Computed values

Cu2InSn (Pmc21); HSEsol+SOC; DOS within ~0.4 eV of EF: 0.276 states/eV per atom
BiCoLa₂Ca (P4/mmm); DFT (r2SCAN); DOS within ~0.4 eV of EF: 0.542 states/eV per atom
Ti₄O₅ (I4/m); DFT (LDA); DOS within ~0.4 eV of EF: 0.489 states/eV per atom
Ca₂Sr₃Sb₃ (P6₃/mcm), neutral Va_{Sb}, supercell size: 32 atoms; hybrid DFT (HSE06); DOS within ~0.4 eV of EF: 0.291 states/eV per atom
CrScO₄ (I4₁/amd), Mn_{Cr}, 1-in-6 replacement; DFT-PBEsol; DOS within ~0.4 eV of EF: 0.390 states/eV per atom; spin polarization ratio near the Fermi energy: 85.23 %; net spin magnetic moment per cell: 6.886 Bohr magnetons; largest single-site spin moment (m_max): 1.605 Bohr magnetons
AlMgCa (P-62m), In_{Al} (next to 6 Ca and 3 Mg), 1-in-9 replacement; TM; DOS within ~0.4 eV of EF: 0.519 states/eV per atom
NiTa₅ (Cmmm); DFT-PBEsol; DOS within ~0.4 eV of EF: 1.031 states/eV per atom
Sn₃Pt₂ (P6₃/mmc), Ag_{Pt}, 25% Ag doping; AM05; DOS within ~0.4 eV of EF: 0.352 states/eV per atom
Al₂AuZr (P4/mmm), Hg_{Al}, 1-in-16 replacement; vdW-DF2; DOS within ~0.4 eV of EF: 0.464 states/eV per atom
Pd₈As₂P (C2/m); SCAN+rVV10; DOS within ~0.4 eV of EF: 0.332 states/eV per atom
Rh₅NbZr₆ (Immm); DFT-PBEsol; DOS within ~0.4 eV of EF: 0.765 states/eV per atom; shear modulus (VRH average): 43.58 GPa; Young's modulus E in the Hill approximation: 120.6 GPa; Poisson's ratio νH in the Hill approximation: 0.384; longitudinal sound velocity vl (polycrystalline): 5.029 km s⁻¹; transverse wave speed cT in a polycrystalline solid: 2.181 km s⁻¹
TaHf₂SSe₅, sheet; DFT (r2SCAN); DOS within ~0.4 eV of EF: 0.336 states/eV per atom
CsCl-type RuV, Cr_{V}, 12.5% Cr doping; DFT (r2SCAN); DOS within ~0.4 eV of EF: 0.969 states/eV per atom; spin polarization ratio near the Fermi energy: 58.39 %; net spin magnetic moment per cell: 7.929 Bohr magnetons; largest single-site spin moment (m_max): 3.071 Bohr magnetons
Mo3VS5Se3 (P3m1), neutral Mo vacancy (site 1 of 3), 36-atom cell; r2SCAN+D3(BJ); DOS within ~0.4 eV of EF: 0.266 states/eV per atom; spin polarization ratio near the Fermi energy: -16.35 %; net spin magnetic moment per cell: 2.864 Bohr magnetons; largest single-site spin moment (m_max): 0.957 Bohr magnetons
Nb12Pd3In (Pmmm), neutral Pd vacancy (site 1 of 2), 32-atom cell; HSE12s; DOS within ~0.4 eV of EF: 0.886 states/eV per atom
Lu₅Si₃ (P6₃/mcm), neutral Va_{Lu} (8-fold site), supercell size: 32 atoms; r2SCAN+D3(BJ)+SOC; DOS within ~0.4 eV of EF: 0.426 states/eV per atom